Calculated properties

| Crystal | Symmetry | System | Method | ε<sub>∞</sub> (scissor-corrected to the HSE06 gap) | ε<sub>static</sub> (E<sub>g</sub> widened to the HSE06 value) |
|---|---|---|---|---|---|
| BeSnP<sub>2</sub> | I-42d, No. 122 | carriers: electrons | PBEsol, with the gap widened to HSE06's | 9.6 | 11.5 |
| 2H-MoS2 | P63/mmc | carriers: electrons | PBEsol, with the gap widened to HSE06's | 10.8 | 10.9 |
| β-gallium oxide | C2/m, No. 12 | carriers: electrons | PBEsol, with the gap widened to HSE06's | 3.6 | 11.4 |
| bismuth oxysulfide | Pnnm, No. 58 | - | PBEsol, with the gap widened to HSE06's | 9.1 | 153.0 |